Relaxed structures from a DFT study of Re on B's site in Al7BN8 (Cm)

They can include metastable forms and reference structures, such as a clean host or a free molecule. Learned potentials proposed many of the starting structures, and made any amorphous part.

A periodic cell (Al42B5N48Re, charge -1, atomic moments summing to 0.8 μB), relaxed in r2SCAN with forces of up to 0.24 eV/Å left:
96
Lattice="9.7657 0 0.0055 4.8829 -9.1373 0.0027 -0.0177 0 -10.5579" pbc="T T T"
Al 9.886 -9.136 -10.535
Al 4.995 -6.081 -10.535
N 12.894 -6.091 -10.537
N 8.01 -3.051 -10.54
Al 9.874 -3.062 -10.537
N 3.12 -0.002 -10.537
Al 7.358 -7.599 -9.694
N 10.414 -7.591 -9.676
Al 12.273 -7.591 -9.659
Al 2.464 -1.555 -9.732
N 5.539 -1.545 -9.69
Al 7.393 -1.547 -9.668
N 5.476 -7.631 -9.637
Al 2.481 -4.613 -9.642
N 10.361 -4.601 -9.624
N 5.475 -4.536 -9.626
Al 7.359 -4.525 -9.635
N 10.354 -1.511 -9.643
N 3.177 -1.898 -8.085
N 8.052 -7.292 -8.023
Al 9.873 -7.553 -7.903
Al 4.929 -4.586 -7.851
Al 4.999 -1.602 -7.924
Al 9.804 -1.538 -7.852
Al 4.93 -7.616 -7.846
N 12.761 -7.512 -7.8
N 3.023 -4.797 -7.794
Al 9.807 -4.563 -7.849
N 7.902 -4.36 -7.787
N 7.872 -1.639 -7.807
Re 2.908 -0.074 -7.072
N 5.528 -6.091 -6.989
N 10.604 -6.078 -6.997
B 12.217 -6.109 -7.003
Al 7.364 -5.986 -6.975
Al 2.475 -3.182 -6.999
N 5.721 -3.067 -7.002
N 10.408 -3.057 -6.99
B 7.331 -3.041 -7.007
N 0.65 -0.015 -7.008
N 5.433 -0.011 -7.007
Al 7.335 -0.007 -6.973
N 12.753 -6.093 -5.388
N 7.87 -3.033 -5.391
Al 4.872 -6.087 -5.274
Al 9.883 -6.091 -5.256
N 3.11 -3.035 -5.261
Al 4.998 -3.032 -5.262
Al 9.755 -3.042 -5.272
Al 4.989 -9.132 -5.246
Al 9.753 -9.126 -5.193
N 12.858 -9.135 -5.239
N 8 -6.074 -5.24
N 7.926 -9.112 -4.904
Al 12.268 -7.633 -4.353
N 5.493 -4.584 -4.362
Al 7.374 -4.57 -4.364
Al 2.493 -4.55 -4.374
N 10.381 -4.541 -4.358
Al 7.381 -1.496 -4.354
N 5.466 -7.572 -4.334
N 10.405 -7.606 -4.34
Al 7.347 -7.519 -4.263
Al 2.464 -1.589 -4.267
N 10.353 -1.554 -4.334
N 5.516 -1.515 -4.344
Al 4.943 -7.618 -2.56
Al 9.836 -7.588 -2.573
Al 4.951 -4.559 -2.586
Al 9.832 -4.572 -2.584
Al 4.955 -1.542 -2.575
Al 9.83 -1.512 -2.56
N 12.8 -7.744 -2.505
N 7.918 -7.427 -2.453
N 7.92 -4.665 -2.533
N 3.038 -4.466 -2.546
N 3.037 -1.694 -2.464
N 7.92 -1.39 -2.506
N 5.555 -9.134 -1.718
Al 7.396 -9.129 -1.712
N 10.582 -9.132 -1.742
B 12.226 -9.135 -1.717
N 5.698 -6.079 -1.731
B 7.351 -6.075 -1.697
N 10.428 -6.075 -1.714
Al 12.266 -6.091 -1.699
B 2.468 -3.067 -1.712
N 5.544 -3.054 -1.717
N 10.581 -3.052 -1.733
Al 7.381 -3.041 -1.701
N 7.861 -6.049 -0.154
N 2.977 -3.095 -0.181
N 12.777 -9.136 -0.132
Al 4.9 -9.135 0.002
Al 9.763 -6.094 0.001
Al 4.878 -3.044 -0.002

A periodic cell (Al42B5N48Re, charge -1, atomic moments summing to 2.5 μB), relaxed in r2SCAN with forces of up to 0.18 eV/Å left:
96
Lattice="9.7657 0 0.0055 4.8829 -9.1373 0.0027 -0.0177 0 -10.5579" pbc="T T T"
Al 5.001 -6.078 -10.53
N 12.897 -6.085 -10.525
N 8.013 -3.053 -10.528
Al 9.883 -3.06 -10.527
Al 0.003 -0.001 -10.55
N 3.133 0 -10.55
Al 5.006 0.001 -10.54
Al 7.361 -7.618 -9.672
N 10.419 -7.591 -9.679
Al 12.276 -7.589 -9.661
Al 2.479 -1.522 -9.677
N 5.535 -1.546 -9.683
Al 7.392 -1.549 -9.663
N 5.472 -7.626 -9.633
Al 2.479 -4.608 -9.625
N 10.358 -4.604 -9.612
N 5.475 -4.533 -9.615
Al 7.361 -4.53 -9.623
N 10.356 -1.512 -9.631
N 8.076 -7.235 -8.013
N 3.193 -1.906 -8.019
Al 4.906 -7.602 -7.852
Al 9.903 -7.522 -7.914
Al 5.018 -1.616 -7.918
Al 9.788 -1.536 -7.85
N 12.741 -7.509 -7.793
N 3.022 -4.796 -7.776
Al 4.926 -4.584 -7.84
Al 9.809 -4.554 -7.837
N 7.904 -4.345 -7.772
N 7.857 -1.631 -7.795
Re 2.811 -0.002 -7.193
N 5.525 -6.091 -6.984
N 10.609 -6.065 -6.982
B 12.218 -6.099 -6.987
Al 7.362 -5.96 -6.957
Al 2.479 -3.179 -6.96
N 5.725 -3.071 -6.986
B 7.334 -3.042 -6.99
N 10.408 -3.047 -6.981
N 0.622 0 -7.021
N 5.379 -0.001 -7.004
Al 7.321 -0.001 -6.966
N 12.754 -6.101 -5.375
N 7.873 -3.038 -5.38
Al 4.875 -6.095 -5.265
Al 9.76 -3.043 -5.261
Al 4.992 -9.136 -5.243
N 8.004 -6.077 -5.229
Al 9.885 -6.093 -5.243
N 3.123 -3.059 -5.233
Al 5.004 -3.045 -5.245
Al 4.866 0 -5.175
N 7.971 -0.001 -5.239
N 3.058 0.001 -4.9
Al 2.496 -4.558 -4.351
N 5.471 -7.581 -4.331
N 10.406 -7.613 -4.334
Al 12.269 -7.639 -4.342
Al 7.357 -7.544 -4.271
N 5.499 -4.595 -4.35
Al 7.378 -4.578 -4.347
N 10.382 -4.543 -4.347
Al 2.474 -1.593 -4.275
N 10.355 -1.553 -4.33
N 5.525 -1.524 -4.337
Al 7.388 -1.501 -4.343
Al 4.95 -7.621 -2.555
Al 9.834 -7.589 -2.567
Al 4.954 -4.564 -2.574
Al 9.836 -4.573 -2.572
Al 4.951 -1.548 -2.569
Al 9.836 -1.516 -2.554
N 12.805 -7.747 -2.496
N 7.918 -7.429 -2.454
N 7.924 -4.669 -2.52
N 3.042 -4.469 -2.523
N 3.035 -1.709 -2.459
N 7.925 -1.393 -2.497
N 10.586 -9.136 -1.741
N 5.702 -6.082 -1.726
B 7.355 -6.079 -1.69
N 10.43 -6.079 -1.706
Al 12.269 -6.094 -1.687
B 2.472 -3.061 -1.695
N 5.547 -3.057 -1.708
N 10.585 -3.054 -1.722
Al 7.385 -3.045 -1.69
N 0.674 0.001 -1.713
Al 2.516 -0.001 -1.719
B 7.344 -0.001 -1.716
N 2.973 -3.084 -0.152
N 7.857 -6.056 -0.146
N 7.894 -0.002 -0.128
Al 9.756 -6.093 0.006
Al 4.872 -3.045 0.003

A periodic cell (Al42B5N48Re, charge +1, atomic moments summing to 0.9 μB), relaxed in r2SCAN with forces of up to 0.40 eV/Å left:
96
Lattice="9.7657 0 0.0055 4.8829 -9.1373 0.0027 -0.0177 0 -10.5579" pbc="T T T"
Al 4.994 -6.076 -10.544
N 12.896 -6.092 -10.54
Al 9.878 -3.061 -10.539
N 8.014 -3.046 -10.542
N 3.114 -0.002 -10.505
Al 5.004 0 -10.544
Al 7.343 -7.579 -9.742
N 10.4 -7.585 -9.678
Al 12.267 -7.59 -9.68
Al 2.462 -1.56 -9.733
N 5.517 -1.551 -9.681
Al 7.383 -1.549 -9.681
N 5.477 -7.628 -9.636
Al 2.48 -4.621 -9.648
N 10.366 -4.599 -9.624
N 5.483 -4.538 -9.628
Al 7.363 -4.518 -9.647
N 10.361 -1.509 -9.631
N 8.029 -7.429 -7.96
N 3.149 -1.708 -7.954
Al 4.891 -7.596 -7.867
Al 9.944 -7.528 -7.911
Al 4.935 -4.595 -7.859
Al 9.819 -4.542 -7.855
Al 5.055 -1.609 -7.914
Al 9.775 -1.54 -7.863
N 12.733 -7.508 -7.802
N 3.028 -4.758 -7.798
N 7.912 -4.383 -7.796
N 7.849 -1.634 -7.804
Re 7.678 -9.121 -7.093
N 5.557 -9.136 -7.009
N 5.528 -6.103 -6.997
N 10.598 -6.056 -6.994
B 12.215 -6.085 -6.985
Al 7.355 -5.966 -6.969
Al 2.471 -3.168 -6.973
N 5.716 -3.081 -6.998
B 7.332 -3.053 -6.989
N 10.409 -3.034 -6.993
N 5.369 0 -6.996
Al 7.324 -0.002 -6.972
N 12.751 -6.093 -5.398
N 7.867 -3.048 -5.402
Al 4.875 -6.095 -5.273
N 8.002 -6.103 -5.252
N 3.119 -3.038 -5.254
Al 9.757 -3.043 -5.27
N 7.964 -0.001 -5.25
Al 9.888 -6.087 -5.246
Al 5.005 -3.051 -5.249
Al 0.085 0.001 -5.233
Al 4.931 0 -5.163
N 3.05 -0.006 -5.083
Al 2.494 -4.55 -4.364
N 5.497 -4.6 -4.362
Al 7.377 -4.59 -4.36
N 10.379 -4.539 -4.359
N 5.477 -7.589 -4.341
N 10.403 -7.609 -4.335
Al 12.271 -7.631 -4.347
Al 7.349 -7.541 -4.268
Al 2.463 -1.603 -4.27
N 5.521 -1.529 -4.338
Al 7.389 -1.509 -4.349
N 10.358 -1.549 -4.339
Al 4.948 -7.626 -2.56
Al 9.847 -7.592 -2.562
Al 4.958 -4.564 -2.584
Al 9.84 -4.574 -2.582
Al 4.964 -1.547 -2.565
Al 9.832 -1.513 -2.557
N 12.805 -7.745 -2.508
N 7.929 -7.465 -2.471
N 7.924 -4.688 -2.53
N 3.042 -4.452 -2.533
N 3.045 -1.677 -2.473
N 7.924 -1.395 -2.51
N 5.71 -6.087 -1.735
B 7.348 -6.067 -1.713
N 10.435 -6.077 -1.717
Al 12.271 -6.091 -1.704
B 2.465 -3.074 -1.714
N 5.552 -3.06 -1.719
Al 7.388 -3.049 -1.706
N 10.593 -3.05 -1.731
N 0.675 0 -1.711
Al 2.513 -0.003 -1.7
N 5.705 0 -1.742
B 7.343 -0.002 -1.723
N 7.87 -6.05 -0.149
N 2.987 -3.089 -0.15
N 7.885 -0.002 -0.133
Al 9.771 -6.081 -0.011
Al 4.887 -3.057 -0.014
Al 0.009 -0.001 0

A periodic cell (Al42B5N48Re, charge +1, atomic moments summing to 2.6 μB), relaxed in r2SCAN with forces of up to 0.15 eV/Å left:
96
Lattice="9.7657 0 0.0055 4.8829 -9.1373 0.0027 -0.0177 0 -10.5579" pbc="T T T"
Al 4.995 -6.075 -10.549
N 12.897 -6.092 -10.538
Al 9.884 -3.056 -10.538
N 8.017 -3.042 -10.542
N 3.117 0 -10.507
Al 5.004 -0.001 -10.546
Al 7.346 -7.567 -9.757
N 10.4 -7.585 -9.683
Al 12.264 -7.591 -9.684
Al 2.477 -1.556 -9.714
N 5.511 -1.55 -9.674
Al 7.378 -1.549 -9.679
N 5.475 -7.628 -9.642
Al 2.48 -4.622 -9.644
N 10.365 -4.598 -9.623
N 5.486 -4.541 -9.627
Al 7.367 -4.517 -9.649
N 10.367 -1.503 -9.626
N 8.022 -7.378 -8.01
Al 4.874 -7.564 -7.883
Al 9.929 -7.51 -7.92
Al 4.934 -4.586 -7.858
Al 9.821 -4.535 -7.854
N 3.145 -1.711 -7.935
Al 5.037 -1.606 -7.905
Al 9.769 -1.551 -7.867
N 12.729 -7.503 -7.805
N 3.026 -4.758 -7.792
N 7.913 -4.363 -7.796
N 7.851 -1.623 -7.803
N 5.541 -9.113 -7.018
Re 7.586 -9.084 -7.044
N 10.234 -9.122 -6.997
Al 12.196 -9.132 -6.977
N 5.529 -6.095 -6.998
N 10.599 -6.05 -6.994
B 12.215 -6.078 -6.99
Al 7.36 -5.956 -6.986
Al 2.482 -3.154 -6.963
N 5.718 -3.073 -6.995
B 7.334 -3.049 -6.992
N 10.415 -3.028 -6.989
N 12.753 -6.104 -5.396
N 7.871 -3.05 -5.4
Al 4.88 -6.099 -5.273
N 8.005 -6.111 -5.263
Al 9.761 -3.049 -5.269
N 7.955 -0.005 -5.255
Al 9.89 -6.09 -5.249
N 3.129 -3.06 -5.244
Al 5.009 -3.062 -5.246
Al 0.068 -0.005 -5.221
Al 4.943 -0.014 -5.161
N 3.06 -0.046 -5.06
Al 2.498 -4.562 -4.36
N 5.503 -4.608 -4.36
Al 7.381 -4.597 -4.364
N 10.383 -4.544 -4.358
N 5.487 -7.599 -4.348
N 10.398 -7.617 -4.336
Al 12.267 -7.634 -4.344
Al 7.363 -7.549 -4.272
Al 2.473 -1.63 -4.266
N 10.362 -1.551 -4.341
N 5.525 -1.538 -4.335
Al 7.39 -1.518 -4.347
Al 4.954 -7.628 -2.562
Al 9.848 -7.594 -2.561
Al 4.961 -4.566 -2.584
Al 9.844 -4.576 -2.581
Al 4.965 -1.554 -2.562
Al 9.835 -1.517 -2.556
N 12.809 -7.748 -2.51
N 7.931 -7.472 -2.474
N 7.929 -4.689 -2.538
N 3.047 -4.458 -2.529
N 3.046 -1.69 -2.466
N 7.928 -1.397 -2.512
N 5.712 -6.09 -1.741
B 7.351 -6.066 -1.72
N 10.438 -6.08 -1.718
Al 12.274 -6.093 -1.702
B 2.469 -3.075 -1.708
N 5.555 -3.064 -1.715
Al 7.392 -3.052 -1.707
N 10.595 -3.052 -1.73
N 0.676 -0.003 -1.712
Al 2.514 -0.012 -1.697
N 5.705 -0.004 -1.744
B 7.346 -0.006 -1.725
N 7.871 -6.042 -0.17
N 2.988 -3.09 -0.143
N 7.883 -0.004 -0.135
Al 9.771 -6.078 -0.013
Al 4.888 -3.059 -0.009
Al 0.008 -0.002 -0.002

A periodic cell (Al42B5N48Re, charge +3, atomic moments summing to 0.9 μB), relaxed in r2SCAN with forces of up to 0.32 eV/Å left:
96
Lattice="9.7657 0 0.0055 4.8829 -9.1373 0.0027 -0.0177 0 -10.5579" pbc="T T T"
Al 4.995 -6.076 -10.55
Al 5.003 0 -10.551
N 12.898 -6.098 -10.541
Al 9.879 -3.062 -10.547
N 8.016 -3.041 -10.543
N 3.118 -0.002 -10.523
Al 7.336 -7.591 -9.786
Al 2.456 -1.549 -9.783
N 10.377 -7.584 -9.667
Al 12.252 -7.591 -9.694
Al 2.482 -4.626 -9.658
Al 7.365 -4.514 -9.656
N 5.494 -1.553 -9.671
Al 7.368 -1.549 -9.696
N 5.478 -7.638 -9.631
N 10.371 -4.594 -9.627
N 5.488 -4.544 -9.63
N 10.363 -1.5 -9.628
N 8 -7.564 -7.93
Al 4.855 -7.532 -7.899
Al 9.986 -7.545 -7.895
Al 4.949 -4.592 -7.867
Al 9.833 -4.544 -7.864
N 3.124 -1.574 -7.926
Al 5.101 -1.59 -7.898
Al 9.74 -1.603 -7.897
N 12.733 -7.505 -7.807
N 3.04 -4.746 -7.805
N 7.924 -4.394 -7.802
N 7.85 -1.633 -7.809
N 5.606 -9.136 -7.008
Re 7.509 -9.133 -6.98
N 10.291 -9.136 -6.984
N 5.543 -6.108 -6.998
N 10.594 -6.053 -6.991
B 12.215 -6.077 -6.979
Al 7.363 -5.956 -6.961
Al 2.48 -3.18 -6.965
N 5.711 -3.082 -6.995
B 7.332 -3.06 -6.981
N 10.425 -3.028 -6.995
Al 7.338 0 -6.981
N 12.75 -6.096 -5.406
N 7.866 -3.045 -5.408
Al 4.876 -6.091 -5.273
N 8.012 -6.098 -5.26
N 3.129 -3.043 -5.263
Al 9.758 -3.048 -5.27
N 7.954 -0.001 -5.253
Al 9.894 -6.075 -5.241
Al 5.011 -3.063 -5.245
Al 0.033 0.001 -5.163
N 3.014 -0.007 -5.164
Al 5.013 0 -5.179
Al 2.498 -4.557 -4.358
N 5.502 -4.606 -4.361
Al 7.381 -4.583 -4.354
N 10.384 -4.532 -4.359
N 5.495 -7.596 -4.35
N 10.383 -7.611 -4.335
Al 12.261 -7.622 -4.34
N 5.501 -1.527 -4.338
Al 7.379 -1.518 -4.343
N 10.374 -1.542 -4.348
Al 7.352 -7.474 -4.234
Al 2.466 -1.668 -4.238
Al 4.948 -7.622 -2.551
Al 4.963 -4.561 -2.581
Al 9.845 -4.577 -2.578
Al 4.972 -1.546 -2.552
N 12.808 -7.742 -2.519
Al 9.855 -7.592 -2.549
N 7.939 -7.475 -2.47
N 7.929 -4.696 -2.528
N 3.046 -4.444 -2.531
N 3.054 -1.668 -2.474
Al 9.831 -1.516 -2.549
N 7.926 -1.398 -2.52
N 5.716 -6.089 -1.737
B 7.345 -6.058 -1.714
N 10.439 -6.078 -1.714
Al 12.274 -6.087 -1.706
B 2.463 -3.083 -1.717
N 5.557 -3.059 -1.717
Al 7.391 -3.052 -1.708
N 10.599 -3.048 -1.734
N 0.671 0 -1.713
Al 2.507 -0.003 -1.706
N 5.71 0 -1.742
B 7.341 -0.002 -1.73
N 7.874 -6.05 -0.143
N 2.991 -3.09 -0.144
N 7.872 -0.001 -0.137
Al 9.774 -6.072 -0.013
Al 4.891 -3.066 -0.016
Al 9.759 -0.001 -0.004

A periodic cell (Al105B14N120Re, charge +4), relaxed in r2SCAN with forces of up to 0.14 eV/Å left:
240
Lattice="9.7746 -9.1373 5.2844 -9.7746 -9.1373 -5.2844 4.8652 -9.1373 -10.5552" pbc="T T T"
N -1.782 -19.827 -13.166
N -1.783 -16.722 -13.165
Al -4.922 -16.617 -13.208
Al 0.066 -22.897 -13.14
Al 0.066 -13.652 -13.14
N 0.812 -21.377 -12.26
Re -2.269 -18.275 -12.288
N 0.56 -18.274 -12.258
N -4.224 -15.229 -12.272
N 0.813 -15.172 -12.26
Al -2.409 -15.045 -12.216
N 2.966 -21.339 -10.669
N 2.966 -15.21 -10.669
N -1.917 -12.175 -10.681
Al -0.019 -12.168 -10.55
N 3.126 -24.377 -10.521
Al 0.136 -21.35 -10.507
Al 4.868 -21.324 -10.548
N -1.833 -18.274 -10.491
Al 0.179 -18.274 -10.453
N 3.081 -18.274 -10.517
Al -4.918 -15.22 -10.548
N -1.754 -15.225 -10.525
Al 0.136 -15.198 -10.506
Al 4.868 -15.225 -10.547
N 3.127 -12.17 -10.521
Al 2.451 -10.682 -9.657
N 5.509 -25.913 -9.629
Al 2.48 -22.893 -9.628
N 5.49 -22.823 -9.627
N 0.622 -19.807 -9.604
Al 2.52 -19.793 -9.613
N 5.464 -19.823 -9.628
Al 2.52 -16.756 -9.612
N -4.263 -16.729 -9.629
N 0.622 -16.742 -9.603
N 5.464 -16.726 -9.628
N -4.271 -13.741 -9.642
Al -2.393 -13.697 -9.62
N 0.6 -13.66 -9.618
Al 2.481 -13.654 -9.627
N 5.49 -13.726 -9.626
N 0.589 -10.679 -9.627
N 5.509 -10.636 -9.629
Al -2.413 -16.593 -9.497
Al 4.941 -22.823 -7.855
Al -4.82 -13.697 -7.862
Al 4.941 -13.726 -7.855
Al 4.852 -10.795 -7.924
Al -4.813 -10.676 -7.87
Al 0.054 -10.647 -7.851
N 3.034 -22.978 -7.785
N 7.928 -22.67 -7.814
N 7.904 -19.918 -7.793
Al 0.089 -19.816 -7.812
Al 4.944 -19.78 -7.844
Al 9.827 -19.798 -7.846
N 3.031 -19.679 -7.782
N 3.032 -16.871 -7.782
Al 4.945 -16.77 -7.844
Al 9.827 -16.751 -7.846
Al 0.089 -16.734 -7.812
N 7.904 -16.631 -7.792
N 7.928 -13.879 -7.814
N -1.849 -13.833 -7.788
Al 0.067 -13.712 -7.839
N 3.034 -13.571 -7.784
N -6.732 -10.795 -7.806
N 3.01 -10.775 -7.803
N -1.858 -10.532 -7.798
N 3.01 -7.499 -7.803
N -1.831 -16.621 -7.743
N 0.659 -21.333 -6.975
Al 2.496 -21.324 -6.964
N 5.702 -21.314 -7.008
B 7.329 -21.265 -6.994
N 10.422 -21.302 -6.977
N 0.821 -18.275 -6.999
B 2.452 -18.275 -6.973
N 5.532 -18.275 -6.987
Al 7.367 -18.275 -6.972
N 10.583 -18.275 -7.002
B 7.329 -15.284 -6.994
N -4.066 -15.226 -7.008
N 0.659 -15.217 -6.975
Al 2.496 -15.225 -6.964
N 5.702 -15.236 -7.007
N 10.422 -15.247 -6.977
B -7.315 -12.207 -7.042
N -4.227 -12.187 -7.005
Al -2.389 -12.18 -6.984
N 0.818 -12.18 -7.002
B 2.423 -12.204 -6.977
N 5.551 -12.183 -6.988
N -4.068 -9.137 -7.03
B -2.436 -9.137 -7.02
N 0.643 -9.137 -6.986
Al 2.467 -9.137 -6.981
N 5.67 -9.137 -7.005
B -2.434 -15.209 -6.949
Al 7.366 -12.366 -6.933
N 2.973 -18.275 -5.395
N 12.743 -18.274 -5.379
N -1.913 -15.226 -5.385
N 7.858 -15.237 -5.397
N -6.77 -12.223 -5.431
N 2.969 -12.175 -5.395
N -1.914 -9.137 -5.409
N 2.969 -6.1 -5.395
Al 4.873 -18.275 -5.273
N 8.008 -18.274 -5.253
Al 14.624 -18.275 -5.277
Al -0.009 -15.228 -5.262
Al 9.755 -15.243 -5.266
Al -4.872 -12.209 -5.297
N -1.754 -12.196 -5.258
Al 0.117 -12.191 -5.251
Al 4.857 -12.192 -5.263
N -6.62 -9.137 -5.268
Al -4.729 -9.137 -5.284
Al -0.02 -9.137 -5.277
Al 0.116 -6.084 -5.251
N 3.137 -21.328 -5.247
Al 5.009 -21.317 -5.249
Al 0.125 -18.275 -5.238
Al 9.876 -18.274 -5.25
N 3.137 -15.221 -5.247
Al 5.009 -15.232 -5.248
N 8.021 -12.187 -5.241
N 3.099 -9.137 -5.246
Al 4.914 -9.137 -5.115
Al -7.283 -10.683 -4.546
Al -7.284 -7.592 -4.546
Al 2.492 -19.833 -4.37
N 5.493 -19.772 -4.357
Al 7.37 -19.756 -4.359
N 5.492 -16.777 -4.357
Al 7.37 -16.793 -4.358
Al 2.493 -16.716 -4.37
Al 12.226 -16.728 -4.373
N -4.27 -13.685 -4.354
Al -2.389 -13.677 -4.356
Al 2.482 -13.741 -4.363
N 5.503 -13.671 -4.357
N -4.255 -10.69 -4.389
Al -2.357 -10.693 -4.404
Al 2.45 -10.639 -4.351
N -4.255 -7.584 -4.389
Al -2.357 -7.581 -4.403
Al 2.45 -7.635 -4.351
Al 2.482 -4.534 -4.362
N 0.612 -19.825 -4.35
Al -2.397 -16.785 -4.35
N 0.613 -16.725 -4.35
N 10.364 -16.732 -4.343
N 10.374 -13.75 -4.333
N 0.605 -13.729 -4.348
Al 7.382 -13.715 -4.336
N 5.512 -10.683 -4.345
N 0.579 -10.636 -4.348
N 0.579 -7.639 -4.348
N 0.605 -4.545 -4.348
Al 7.362 -10.818 -4.213
Al 0.075 -16.765 -2.577
Al 9.829 -16.765 -2.567
Al 4.961 -16.735 -2.585
Al 0.073 -13.692 -2.575
Al 4.955 -13.714 -2.577
Al 9.842 -13.7 -2.555
Al -4.559 -10.728 -2.607
Al 0.051 -10.67 -2.57
Al 0.051 -7.605 -2.57
Al -4.559 -7.546 -2.607
Al 0.073 -4.583 -2.575
N -1.84 -16.881 -2.51
N 7.917 -16.879 -2.514
N 3.042 -16.616 -2.521
N 3.034 -13.826 -2.525
N -1.847 -13.579 -2.501
N 7.926 -13.578 -2.504
N -1.901 -10.78 -2.523
N 7.944 -10.79 -2.459
Al 4.936 -10.654 -2.538
N 3.03 -10.532 -2.524
N 3.03 -7.742 -2.524
Al 4.937 -7.619 -2.538
N -1.901 -7.494 -2.523
N -1.847 -4.695 -2.501
N 3.034 -4.448 -2.525
B 2.46 -15.204 -1.757
N 0.673 -18.274 -1.701
Al 2.512 -18.275 -1.746
Al -2.38 -15.243 -1.694
N 0.829 -15.226 -1.737
N 5.548 -15.223 -1.721
Al 7.385 -15.231 -1.699
N 10.592 -15.232 -1.718
B 12.198 -15.207 -1.693
B -2.409 -12.246 -1.69
N 0.646 -12.177 -1.711
Al 2.489 -12.178 -1.704
N 5.709 -12.185 -1.724
B 7.341 -12.202 -1.665
Al -2.362 -9.137 -1.692
N 0.793 -9.137 -1.729
B 2.44 -9.137 -1.708
N 5.544 -9.137 -1.708
Al 7.386 -9.137 -1.658
N 0.645 -6.097 -1.711
Al 2.488 -6.096 -1.704
B -2.408 -6.028 -1.69
Al -2.38 -3.031 -1.694
N 0.829 -3.048 -1.737
N 3.004 -15.189 -0.147
N 7.862 -12.185 -0.101
N 2.97 -9.137 -0.126
Al 0.125 -15.209 0.005
Al 4.903 -15.203 -0.012
N 8.02 -15.215 0.026
N 3.134 -12.167 0.017
Al 5.012 -12.175 0.034
Al 9.765 -12.184 0.022
Al 0.122 -9.137 0.032
Al 4.875 -9.137 0.016
N 3.133 -6.107 0.017
Al 5.011 -6.099 0.033
Al 0.126 -3.065 0.005
N 8.023 -9.137 0.052
N 5.505 -13.727 0.931
Al 7.385 -13.734 0.928
Al 2.504 -13.648 0.901
Al 2.487 -10.685 0.914
N 5.496 -10.632 0.931
Al 7.378 -10.625 0.934
Al 2.487 -7.59 0.914
N 5.496 -7.642 0.931
Al 2.504 -4.626 0.901
Al 9.85 -10.647 2.707
N 7.935 -10.53 2.774
B 7.344 -9.137 3.557
